r²SCAN run on silicon carbide (No. 216), B on Si's site at the C core of the Lomer edge dislocation, Burgers vector 1/2⟨110⟩, line along ⟨110⟩, glide plane (001), core structure: 5/7 ring, one defect per 12.3 Å of line (remark: this method missed its lab check in Si; the crystal between the cell's cores is strongly sheared) finished: defect–dislocation binding energy at midgap EF, q = 0 at the core and q = -1 in the bulk, positive for attraction = 1.08 eV, binding energy to the dislocation in charge state +1 (positive = attractive) = 2.37 eV, binding energy to the dislocation in charge state 0 (positive = attractive) = 1.81 eV, binding energy to the dislocation in charge state -1 (positive = attractive) = 1.06 eV
HSE06 on r2SCAN geometries run on indium phosphide (No. 216), P vacancy at the P core of the 90° Shockley partial, Burgers vector 1/6⟨112⟩, line along ⟨110⟩, glide plane (111), core structure: glide set, with the double-period reconstruction, one defect per 16.7 Å of line (remark: the same calculation in r2SCAN missed its lab check in Si; includes the potential of a charged line, which depends on the cell; a neighbour fills the vacancy at the core or in the bulk) finished: defect–dislocation binding energy at midgap EF, q = -1 at the core and q = +1 in the bulk, positive for attraction = 1.43 eV, binding energy to the dislocation in charge state -1 (positive = attractive) = 2.20 eV
HSE06 on r2SCAN geometries run on gallium arsenide (No. 216), B on Ga's site at the perfect screw dislocation, Burgers vector 1/2⟨110⟩, line along ⟨110⟩, core structure: glide set, reconstructed with a double period, one defect per 16.0 Å of line (remark: the same calculation in r2SCAN missed its lab check in Si) finished: binding energy to the dislocation in charge state 0 (positive = attractive) = 0.13 eV
dielectric-dependent r2SCAN hybrid on r2SCAN geometries run on Si (Fd-3m), Nb on Si's site at the 90° Shockley partial, Burgers vector 1/6⟨112⟩, line along ⟨110⟩, glide plane (111), core structure: glide set, with the single-period reconstruction, one defect per 15.4 Å of line (remark: the same calculation in r2SCAN missed its lab check) finished: binding energy to the dislocation in charge state 0 (positive = attractive) = 1.88 eV